[rev-vdW-DF2] decomposition of SiH2I2* into SiHI2* and H* over Si-terminated C54 TiSi2(111) with CH3CH(CH3)O preadsorbed at 4.4 × 10¹⁴ cm⁻², 1.36 nm² cell (remark: the layer has a lower arrangement that the search missed; the surface itself rearranges; counts from the reactant's rearranged layer; the top may be too high, as its layer is in a higher form than the reactant's; the search may have missed a lower arrangement of the layer): Si-H bond length in the transition state (breaking bond) = 2.42 angstrom, imaginary frequency of the transition state (magnitude, rigid slab) = 3 cm^-1, Bader charge on the adsorbate in the transition state (net) = -1.12 e, zero-point energy correction to the forward activation energy = -0.08 eV
[rev-vdW-DF2] reaction SiH3CH3* → SiH2CH3* + H* on Si-terminated tetragonal MoSi2(112) precovered with 4.0 N(CH3)2 per nm², 1.24 nm² cell (remark: the barrier may be too high, as the path starts above the reactants' lowest state; the saddle has no imaginary mode on a rigid slab; the barrier may be too low, as DFT didn't follow the whole path): Si-H bond length in the transition state (breaking bond) = 1.94 angstrom, Bader charge on the adsorbate in the transition state (net) = -0.43 e, zero-point energy correction to the forward activation energy = -0.04 eV
[rev-vdW-DF2] H loss from adsorbed Si3H8 to give SiH3SiH2SiH2* and H* on the Co/Si termination of CoSi(100) after preadsorption of 3.4 CH2CHCH2/nm², 1.17 nm² cell (remark: the layer rearranges into a higher form than its reference, and a lower one may exist): Si-H bond length in the transition state (breaking bond) = 2.30 angstrom, imaginary frequency of the transition state (magnitude, rigid slab) = 403 cm^-1, Bader charge on the adsorbate in the transition state (net) = -0.13 e, zero-point energy correction to the forward activation energy = -0.06 eV
[rev-vdW-DF2] the reaction cyclo[CH(SiH)CHCHCHCH]* → cyclo[CH(Si)CHCHCHCH]* + H* on Si-terminated Mo5Si3(110): Si-H bond length in the transition state (breaking bond) = 2.08 angstrom, imaginary frequency of the transition state (magnitude, rigid slab) = 427 cm^-1, Bader charge on the adsorbate in the transition state (net) = -1.52 e, zero-point energy correction to the forward activation energy = -0.09 eV
[rev-vdW-DF2] elementary step SiH2I2* → SiHI2* + H* on CoSi2(111) (Si termination) with acac pre-adsorbed at 3.4 per nm², 1.49 nm² cell, acac: acetylacetonate (remark: the layer has a lower arrangement that the search missed; the surface itself rearranges; counts from the reactant's rearranged layer; the top may be too high, as its layer is in a higher form than the reactant's): Si-H bond length in the transition state (breaking bond) = 1.62 angstrom, imaginary frequency of the transition state (magnitude, rigid slab) = 239 cm^-1, Bader charge on the adsorbate in the transition state (net) = -0.27 e, zero-point energy correction to the forward activation energy = -0.08 eV
[rev-vdW-DF2] SiH2I2* dissociation into SiHI2* and H* on Si-terminated NbSi2(10-12) with 5.2 preadsorbed I atoms per nm², 1.53 nm² cell (remark: the surface itself rearranges): Si-H bond length in the transition state (breaking bond) = 1.58 angstrom, imaginary frequency of the transition state (magnitude, rigid slab) = 85 cm^-1, Bader charge on the adsorbate in the transition state (net) = -0.25 e, zero-point energy correction to the forward activation energy = -0.07 eV